First-principles data

At the r²SCAN level, silicon incorporated on the antimony sublattice in ordered Ga0.5Al0.5Sb (C222, orthorhombic) (1 in 16) shows an a-axis lattice constant of 3.157 Å, a b-axis length of 7.632 Å, a c lattice constant of 7.648 Å, an average distance from the dopant site to its 6 nearest neighbors of 2.732 Å and a relative change in volume per atom of -1.900 %.
According to vdW-DF-cx, a neutral Ag vacancy in BaMg2AgSi (I4mm) (25-atom cell, from the pure elements) (remark: doubtful: it includes the strain energy of another functional's geometry) has a ΔEf of 1.14 eV.
At the GFN1-xTB (tight binding) level, 3C-germanium carbide shows a calculated band gap of 3.02 eV.
According to PET-OMat-S (machine-learned potential), aluminum incorporated on the silicon sublattice in HfO8SiSn2 (I-4m2, tetragonal) (1 in 4) has a substitution energy E_sub of 1.48 eV.